Simulation summary

crystal & space group & theory & result \\
\hline
cesium bismuth bromide (Cs3Bi2Br9) & P-3m1 & r2SCAN shifted to the HSE06 gap + spin-orbit coupling & real part of the refractive index at 589 nm with the electric field perpendicular to c 2.36; refractive index nc at 589 nm 2.38 \\
β-tin monosulfide & Cmcm & r2SCAN+rVV10 & mean atoms-in-molecules (AIM) basin volume for Sn 22.0 Å3; mean atoms-in-molecules (AIM) basin volume for S 25.8 Å3 \\
Dy-Pt-Ga compound Dy3Pt2Ga9 & Immm & r²SCAN & R(450 nm) 56 %; R(550 nm) 56 %; R(633 nm) 57 %; R(650 nm) 57 % \\
RbAgS & P63/mmc & r2SCAN+rVV10 & ab-plane effective electron mass 0.12 m_e; electron effective mass along c 0.43 m_e \\
zirconium copper germanide (Zr5CuGe3) & P6_3/mcm & r²SCAN & E_f -0.7 eV per atom \\
Sc-Fe-Al compound ScFe2Al10 & Cmcm & r²SCAN & partial DOS of Sc 3d states at EF per eV and Sc atom 0.52; partial DOS of Fe 3d states at EF per eV and Fe atom 0.61; partial DOS of Al 3p states at EF per eV and Al atom 0.16 \\
YCo2AsN & Cmcm & r²SCAN & volume 13 Å³/atom \\
Ca-In-Ga compound CaIn3Ga & C2/m & r²SCAN & partial DOS of Ca 3d states at EF per eV and Ca atom 0.30; partial DOS of In 5s states at EF per eV and In atom 0.085; partial DOS of In 5p states at EF per eV and In atom 0.29; partial DOS of Ga 4s states at EF per eV and Ga atom 0.080; partial DOS of Ga 4p states at EF per eV and Ga atom 0.28 \\
Ba7Ir(BO3)6 & R-3 & r²SCAN & shear modulus μ 30.5 GPa; Young's modulus of elasticity 80.3 GPa; Poisson ratio (ν) 0.31; crystal density 5.32 g cm⁻³; bulk modulus (K) 69.9 GPa; universal anisotropy 0.17 \\
Ti5VC4 & C2/m & r²SCAN & 44 component of the elastic stiffness tensor in Voigt notation 32.8 GPa; 55 component of the elastic stiffness tensor in Voigt notation 96.1 GPa; 66 component of the elastic stiffness tensor in Voigt notation 128 GPa; 15 component of the elastic stiffness tensor in Voigt notation -7.2 GPa; 25 component of the elastic stiffness tensor in Voigt notation 1.4 GPa; 35 component of the elastic stiffness tensor in Voigt notation -6.8 GPa \\
lithium thallium molybdenum bromide (LiTlMoBr6) & P-3 & r2SCAN+U+rVV10 & calculated smallest direct gap 0.73 eV; bandgap calculated with spin–orbit coupling (SOC) 0.65 eV \\
Ag2AuSbS4 & Pmn2_1 & r²SCAN & mean atoms-in-molecules (AIM) charge on Ag 0.46 e; mean atoms-in-molecules (AIM) charge on Au 0.18 e; mean atoms-in-molecules (AIM) charge on Sb 1.56 e; mean atoms-in-molecules (AIM) charge on S -0.67 e \\